DFT results

We ran DFT-r2SCAN on the (110) surface of SrCu3Ge2 [C2/m] (7.8 Å film) and found that its D(E) averaged from about 0.2 eV below to about 0.2 eV above E_F is 0.439 states/eV per atom.

We ran optPBE-vdW on the (101) surface of Sr₅AgZn₄ [P4/mmm, no. 123] (3.7 Å slab) and found that its D(E) averaged from about 0.2 eV below to about 0.2 eV above E_F is 1.056 states/eV per atom.

When the (11-20) surface of NiCu3Al [R3m] (5.2 Å film) is calculated with DFT-PBEsol, the D(E) averaged from about 0.2 eV below to about 0.2 eV above E_F is 0.688 states/eV per atom, the DOS spin polarization near E_F is -22.34 % and the highest spin moment of any atom is 0.404 Bohr magnetons.

When the (110) surface of ordered Hf₀.₂Zr₀.₈C [I4/mmm, no. 139] (9.3 Å slab) is calculated with DFT-HSE06, the D(E) averaged from about 0.2 eV below to about 0.2 eV above E_F is 0.103 states/eV per atom.

When a (10-10) film of Ni₂Zn₂Ge (~14 Å thick, indexed on the ordered crystal's axes, outermost Ni replaced by Co) is calculated with DFT-PBEsol, the D(E) averaged from about 0.2 eV below to about 0.2 eV above E_F is 0.551 states/eV per atom, the DOS spin polarization near E_F is -12.94 % and the highest spin moment of any atom is 0.486 Bohr magnetons.

When the (112̄0) surface of Ba₂Pt₆GaAs [R3̄m, no. 166] (13.4 Å slab) is calculated with DFT-r2SCAN, the D(E) averaged from about 0.2 eV below to about 0.2 eV above E_F is 0.412 states/eV per atom.

When the (100) surface of WRu₃ [I4/mmm, no. 139] (5.7 Å slab) is calculated with HSE12 (remark: doubtful), the D(E) averaged from about 0.2 eV below to about 0.2 eV above E_F is 0.743 states/eV per atom.

When a (11-20) film of Sc₂SnN (~10 Å thick, indexed on the ordered crystal's axes, outermost Sc replaced by Y) is calculated with DFT-PBEsol, the D(E) averaged from about 0.2 eV below to about 0.2 eV above E_F is 0.492 states/eV per atom.

When the (100) surface of Fe₂Ni [Pnma, no. 62] (10.0 Å slab) is calculated with BLYP, the D(E) averaged from about 0.2 eV below to about 0.2 eV above E_F is 0.910 states/eV per atom, the DOS spin polarization near E_F is -68.38 % and the highest spin moment of any atom is 3.047 Bohr magnetons.

When the (010) surface of CaIrO4 [P21/c] (10.3 Å film) is calculated with DFT (LDA), the D(E) averaged from about 0.2 eV below to about 0.2 eV above E_F is 0.839 states/eV per atom, the DOS spin polarization near E_F is -5.03 % and the highest spin moment of any atom is 0.192 Bohr magnetons.

We ran AM05 on the (111) surface of Pd₂P [Fm3̄m, no. 225] (9.8 Å slab) and found that its D(E) averaged from about 0.2 eV below to about 0.2 eV above E_F is 0.571 states/eV per atom.

We ran BLYP on the (101) surface of Ag4Al [I4/m] (10.2 Å film) (remark: doubtful) and found that its D(E) averaged from about 0.2 eV below to about 0.2 eV above E_F is 0.347 states/eV per atom.